First-principles data

Ca₄YScSe₆ (C2/m, No. 12) by PBEsol → compression modulus 62 GPa
ZrNbVW (F-43m, No. 216) by PBEsol → compression modulus 184 GPa